DFT results

PBEsol gives NbW3RuC5 (space group P3m1) an elastic constant C33 of 847.8 GPa, an elastic constant C44 of 222.1 GPa, a Poisson's ratio (Hill average) of 0.247, a longitudinal speed of sound in a polycrystal of 7.203 km/s, a transverse speed of sound in a polycrystal of 4.176 km/s and an elastic Debye temperature of 633.3 K.
PBEsol gives Cd3Sb2 (space group P-3m1) an elastic constant C33 of 80.41 GPa, an elastic constant C44 of 15.87 GPa, a Drude plasma energy (mean over directions) of 4.463 eV, a Drude plasma energy (in the basal plane) of 4.736 eV, a Drude plasma energy (along c) of 3.859 eV and a resistivity times mean free path, ρλ (mean over directions) of 20.00 10⁻¹⁶ Ω m².